{"formula": "rhombohedral K3Au3Sb2", "sg": "No. 166", "xc": "GGA-PBEsol", "E_f [eV atom⁻¹]": -0.4}
{"formula": "orthorhombic LaNiRhIn", "sg": "No. 51", "xc": "r²SCAN+rVV10", "ρ_calc [g/cm^3]": 8.62, "decomposition energy ΔEd (compound minus competing phases) [meV atom⁻¹]": 34, "crystal binding energy relative to isolated atoms [eV atom⁻¹]": 4.99, "total density of states (TDOS) at EF [per eV per atom]": 0.66}
{"formula": "orthorhombic Ti3MoB4", "sg": "No. 38", "xc": "r²SCAN", "elastic shear modulus [GPa]": 204, "Young's modulus (Y) [GPa]": 479}
{"formula": "Sr2CeTaO6", "sg": "C2/m", "xc": "r²SCAN+U", "elastic shear modulus [GPa]": 53, "Young's modulus (Y) [GPa]": 141}
{"formula": "tetragonal Hf2CoAl8", "sg": "No. 123", "xc": "r²SCAN", "elastic shear modulus [GPa]": 81, "Young's modulus (Y) [GPa]": 199}
{"formula": "rhombohedral Bi3ScO6", "sg": "No. 148", "xc": "the RPA on a reaction (on r²SCAN's orbitals, with some energies from r²SCAN)", "remark": "from its rivals", "RPA-calculated mean Li half-cell voltage on discharge to 1.5 V [V]": 2.03}
{"formula": "orthorhombic SrCu2O3", "sg": "No. 65", "xc": "r²SCAN", "site magnetic moment (max.) [μ_B]": 0.51, "magnetisation μ0M [T]": 0.00, "energy gain of the FM state over the most stable alternative spin configuration [meV per magnetic atom]": -105}
{"formula": "tetragonal AcBiSe", "sg": "No. 139", "xc": "r²SCAN+rVV10", "magnetic moment per atom [μB per atom]": 0.0}
{"formula": "rhombohedral NaMg4As3", "sg": "No. 166", "xc": "r²SCAN", "K0 [GPa]": 41}
{"formula": "Hf6NiAl2", "sg": "P-62m", "xc": "r²SCAN", "mean atomic volume [A^3/atom]": 19}
{"formula": "cubic Mn3CoGe", "sg": "No. 198", "xc": "r²SCAN", "E_f [eV atom⁻¹]": -0.2}
{"formula": "tetragonal AgCd2AlTe4", "sg": "No. 121", "xc": "AFQMC on cohesion (with the RPA's size correction)", "atomisation energy per atom calculated with AFQMC [eV atom⁻¹]": 2.77, "ratio of the correlation contribution to the total cohesive energy [%]": 45}